Calculated properties

| Compound | Symmetry | System | Method | Remark | Result |
|---|---|---|---|---|---|
| Ba2 O4 V1 | P2₁/c, no. 14 | - | HSE | - | calculated energy gap between occupied and unoccupied states 2.572 eV; highest spin magnetic moment among all atomic sites 0.752 Bohr magnetons |
| Na2AuCoO4 | Amm2 | (010) surface, 9.0 Å film | r2SCAN+rVV10 | not the ground state | conduction band minimum below the vacuum level 4.01 eV |